Computed values

clean ruthenium (0001) surface, reaction HfCp(OMe)3 → Hf(C5H5)(OMe)2* + OMe* (HfCp(OMe)3 = (cyclopentadienyl)trimethoxohafnium) at a full inhibitor layer of acetic acid (bound by AcOH → C2H3O2* + ½ H2; 7.6 per nm²), less one molecule per cell,, supercell area of 1.57 nm² / r2SCAN+rVV10 (remark: not checked against measurements; a product has no bond to the surface, and might desorb; the inhibitors move aside, over an unknown barrier) / adsorbed-product state energy with respect to the isolated reactants: -0.43 eV
surface reaction Mo(OH)Cl3(ads) + H(ads) → MoCl3(ads) + H2O(ads) on Mo(110) / optB88-vdW//rev-vdW-DF2 (remark: this method puts whole depositions too far uphill) / ΔEr (each adsorbed species calculated separately): 1.87 eV